At the GGA-PBEsol level, S2 Se1 Sn4 Te1 in No. 6 shows a mean nearest-neighbour (NN) distance of tin for a coordination number of 2 of 2.705 Å.